DFT results

Compound, System, Method, Remark, "Core-level Mo 3d5/2 binding energy (from the Fermi level, calibrated to one measured line) [eV]", Core-level Mo 3d5/2 binding-energy shift (relative to the substrate's own line) [eV]
Mo(110) with half a monolayer of O adsorbed at three-fold hollows in a (2×1) pattern, "surface Mo atom (bonded to H, O and 10 Mo, and to Si of the adsorbate; 1.0 Å below the adsorbate-free surface's top heavy atom; one of 2 alike) beside intact adsorbed Si2H6, adsorption density 0.89 nm⁻²", PBEsol ΔSCF on r²SCAN+rVV10 geometries, "its lab check passed, but had no case like this; partly dissociated, with a bond stretched by over 18%", 227.94, 0.04